PBEsol run on hydroxylated α-cristobalite SiO2(101) (single silanols, 4.9 OH/nm²), band of the Si-I stretch of I bonded to Si (mixed with the skeletal bend at SiH2 bonded to I and O; one mode per cell) at the reacting site before the step O-SiH2I* + H2O → O-SiH2(OH)* + HI (earlier: SiH2I2 binds at O-H and loses I as HI), 1.6 nm² surface cell (remark: not checked against measurements; less sure, as it couples to atoms that were held) finished: infrared intensity (per cell, field normal to the surface) = 3.3 km/mol